## gas-phase ion-pair formation e⁻ + In(OMe)3 → In(OMe)2⁻ + OCH3⁺ (rearranged) + e⁻
PBE0-D3(BJ)//ωB97X-D3(BJ) results
remark: not checked against measurements
thermodynamic energy threshold E_thr at 0 K: 7.48 eV

## gas-phase dissociative electron attachment e⁻ + Ti(NH2)(NMe2) → Ti(NH2) + NMe2⁻
B2GP-PLYP-D3(BJ)//ωB97X-D3(BJ) results
remark: not checked against measurements; a structure keeps a stray imaginary mode
thermodynamic energy threshold E_thr at 0 K: 3.15 eV

## electron-induced loss of a singly charged chlorine cation from gas-phase ZnCl(OH) leaving neutral Zn(OH) and 2 free electrons
ωB97M-V//ωB97X-D3(BJ) results
remark: not checked against measurements
thermodynamic energy threshold E_thr at 0 K: 17.49 eV

## gas-phase dissociative ionization e⁻ + GaMe(SH) → GaMe⁺ + SH + 2 e⁻
CCSD(T)//ωB97X-D3(BJ) results
remark: not checked against measurements
thermodynamic energy threshold E_thr at 0 K: 9.87 eV

## the gas-phase dissociative ionization e⁻ + EtCOOH → CH3CH2CO2 + H⁺ + 2 e⁻, parent molecule: propionic acid
r²SCAN-D4//ωB97X-D3(BJ) results
thermodynamic energy threshold E_thr at 0 K: 17.87 eV

## gas-phase ion-pair formation e⁻ + SnF4(SMe2) → SnF3(SMe2)⁺ + F⁻ + e⁻
r²SCAN-D4//ωB97X-D3(BJ) results
remark: not checked against measurements
thermodynamic energy threshold E_thr at 0 K: 8.83 eV

## capture of a free electron by vapor-phase SnH2(PH3) with dissociation to SnH2⁻ + PH3
CCSD(T)//ωB97X-D3(BJ) results
remark: not checked against measurements
thermodynamic energy threshold E_thr at 0 K: -0.60 eV

## gas-phase dissociative electron attachment e⁻ + PCl2(NHtBu) → PCl2⁻ + NHtBu
ωB97M-V//ωB97X-D3(BJ) results
remark: not checked against measurements
thermodynamic energy threshold E_thr at 0 K: 1.73 eV

## gas-phase ion-pair formation e⁻ + EtCpH → C6H7⁺ (SMILES [CH2]C1=CC=CC1) + CH3⁻ + e⁻, parent molecule: 1-ethylcyclopentadiene
PBE0-D3(BJ)//ωB97X-D3(BJ) results
remark: not checked against measurements
thermodynamic energy threshold E_thr at 0 K: 9.87 eV

## the gas-phase dissociative electron attachment e⁻ + WCp(CO)(NO) → W(CO)(NO) + Cp⁻
ωB97M-V//ωB97X-D3(BJ) results
remark: not checked against measurements; the double hybrid and the other functionals disagree; a ground state's spin is unsure
thermodynamic energy threshold E_thr at 0 K: 3.39 eV

## gas-phase dissociative ionization e⁻ + AlCl3(NMe3) → AlCl3 + NMe3⁺ + 2 e⁻
r²SCAN-D4//ωB97X-D3(BJ) results
remark: not checked against measurements
thermodynamic energy threshold E_thr at 0 K: 9.31 eV

## gas-phase dissociative electron attachment e⁻ + SiMe3(SH) → SiMe3 + SH⁻
ωB97M-V//ωB97X-D3(BJ) results
remark: not checked against measurements
thermodynamic energy threshold E_thr at 0 K: 1.85 eV

## gas-phase electron-impact dissociative ionization e + CF3CH2CH3 → CF3CH2CH2⁺ + H + 2e, parent molecule: 1,1,1-trifluoropropane
ωB97M-V//ωB97X-D3(BJ) results
thermodynamic energy threshold E_thr at 0 K: 13.03 eV

## gas-phase dissociative ionization e⁻ + BH2Et → BH2 + C2H5⁺ + 2 e⁻
r²SCAN-D4//ωB97X-D3(BJ) results
remark: not checked against measurements
thermodynamic energy threshold E_thr at 0 K: 12.31 eV

## gas-phase dissociative electron attachment e⁻ + 2-C4F6 → CF3CCCF2 + F⁻, parent molecule: hexafluoro-2-butyne
CCSD(T)//ωB97X-D3(BJ) results
remark: not checked against measurements
thermodynamic energy threshold E_thr at 0 K: 1.66 eV

## gas-phase negative ion formation via e⁻ + SiBrI2 → SiBrI + I⁻
ωB97M-V//ωB97X-D3(BJ) results
remark: not checked against measurements
thermodynamic energy threshold E_thr at 0 K: -1.61 eV

## gas-phase electron-impact dissociative ionization e + ReOF4 → ReOF3⁺ + F + 2e
ωB97M-V//ωB97X-D3(BJ) results
remark: not checked against measurements
thermodynamic energy threshold E_thr at 0 K: 14.38 eV

## gas-phase ion-pair formation e⁻ + SiCl3(NMe2) → SiCl2(NMe2)⁺ + Cl⁻ + e⁻
PBE0-D3(BJ)//ωB97X-D3(BJ) results
remark: not checked against measurements
thermodynamic energy threshold E_thr at 0 K: 7.82 eV

## gas-phase dissociative electron attachment e⁻ + EtCOOH → CH3CH2CO + OH⁻, parent molecule: propionic acid
B2GP-PLYP-D3(BJ)//ωB97X-D3(BJ) results
remark: not checked against measurements
thermodynamic energy threshold E_thr at 0 K: 2.83 eV

## the gas-phase dissociative electron attachment e⁻ + ZrCl4(CO) → ZrCl4⁻ + CO
B2GP-PLYP-D3(BJ)//ωB97X-D3(BJ) results
remark: not checked against measurements
thermodynamic energy threshold E_thr at 0 K: -1.24 eV

## the gas-phase dissociative electron attachment e⁻ + BCl2(NHtBu) → BCl(NHtBu)⁻ + Cl
B2GP-PLYP-D3(BJ)//ωB97X-D3(BJ) results
remark: not checked against measurements
thermodynamic energy threshold E_thr at 0 K: 4.49 eV

## gas-phase dissociative ionization e⁻ + RhCp(PF3) → Rh(PF3) + Cp⁺ + 2 e⁻
r²SCAN-D4//ωB97X-D3(BJ) results
remark: not checked against measurements; a ground state's spin is unsure
thermodynamic energy threshold E_thr at 0 K: 11.16 eV

## fragmentation of gaseous Au(C2H4) into Au⁻ and C2H4 upon electron attachment
CCSD(T)//ωB97X-D3(BJ) results
remark: not checked against measurements
thermodynamic energy threshold E_thr at 0 K: -1.77 eV

## gas-phase electron-impact dissociative ionization e + ZrOI → ZrI⁺ + O + 2e
r²SCAN-D4//ωB97X-D3(BJ) results
remark: not checked against measurements
thermodynamic energy threshold E_thr at 0 K: 14.37 eV

## gas-phase negative ion formation via e⁻ + PHCl → PH + Cl⁻
PBE0-D3(BJ)//ωB97X-D3(BJ) results
remark: not checked against measurements
thermodynamic energy threshold E_thr at 0 K: -0.14 eV

## dissociative ionization channel e⁻ + CF3CH2CH3 → CF3CH2⁺ + CH3 + 2e⁻ (gas phase, rearranged cation), parent molecule: 1,1,1-trifluoropropane
ωB97M-V//ωB97X-D3(BJ) results
thermodynamic energy threshold E_thr at 0 K: 12.87 eV

## gas-phase electron-impact dissociative ionization e + CF3CF2CH3 → CH3CFCF3⁺ + F + 2e, parent molecule: 1,1,1,2,2-pentafluoropropane
CCSD(T)//ωB97X-D3(BJ) results
thermodynamic energy threshold E_thr at 0 K: 13.68 eV

## gas-phase dissociative ionization e⁻ + BEt → B⁺ + C2H5 + 2 e⁻
r²SCAN-D4//ωB97X-D3(BJ) results
remark: not checked against measurements
thermodynamic energy threshold E_thr at 0 K: 12.25 eV

## gas-phase ion-pair dissociation e⁻ + SiFCl2Br → SiCl2Br⁺ + F⁻ + e⁻
PBE0-D3(BJ)//ωB97X-D3(BJ) results
remark: not checked against measurements
thermodynamic energy threshold E_thr at 0 K: 10.89 eV

## Sc(NH2)2⁺ + NH2⁻ channel in the electron-impact ion-pair dissociation of gas-phase Sc(NH2)3
ωB97M-V//ωB97X-D3(BJ) results
remark: not checked against measurements
thermodynamic energy threshold E_thr at 0 K: 9.43 eV

## gas-phase dissociative electron attachment e⁻ + ZnEt(iBu) → ZnEt + iBu⁻
r²SCAN-D4//ωB97X-D3(BJ) results
remark: not checked against measurements
thermodynamic energy threshold E_thr at 0 K: 2.78 eV

## gas-phase dissociative electron attachment e⁻ + GeH2Me2 → GeHMe2 + H⁻
r²SCAN-D4//ωB97X-D3(BJ) results
remark: not checked against measurements
thermodynamic energy threshold E_thr at 0 K: 2.82 eV